compound	system	method	remark	result
a-InGaZnO (In:Ga:Zn = 1:3:2)	O atom (neighbours Ga at 1.88 Å (which has 4 O), Zn at 1.99 Å (4 O), Zn at 2.08 Å (5 O), Zn at 2.20 Å (4 O); 2.79 Å from the defect) at an O vacancy (charge 0; the missing O was bonded to 2 In and 2 Zn; nearest metals Zn at 1.4 Å, In at 1.8 Å, Zn at 2.3 Å, In at 3.1 Å and Zn at 3.2 Å), 1 eV broadening, energies calibrated against the measured ZnO peak	r²SCAN with a full core hole	such values missed their lab check; a learned potential made the glass	rising-edge energy at 0.25 Mb in the O K-edge absorption spectrum 532.14 eV; E_centroid (O K-edge XAS, 528–548 eV) 538.77 eV; O K-edge XAS peak position (1st of 4 peaks) 533.9 eV; energy of the 2nd of 4 peaks in the O K-edge XANES 537.8 eV; O K-edge XANES peak position (peak 3 of 4) 541.6 eV; O K-edge XAS peak position (4th of 4 peaks) 544.9 eV
a-InGaZnO (In:Ga:Zn = 2:3:1)	O atom (neighbours Ga at 1.86 Å (which has 4 O), In at 2.05 Å (5 O), Ga at 2.23 Å (5 O)), undefected host, quenched structure no. 6, broadening width 1 eV, energies corrected to reproduce the experimental peak in ZnO	r²SCAN with half a core hole	such values missed their lab check; a learned potential made the glass	rising-edge energy at 0.25 Mb in the O K-edge absorption spectrum 531.66 eV; E_centroid (O K-edge XAS, 528–548 eV) 538.40 eV; O K-edge XAS peak position (1st of 3 peaks) 534.2 eV; energy of the 2nd of 3 peaks in the O K-edge XANES 536.1 eV; O K-edge XANES peak position (peak 3 of 3) 544.7 eV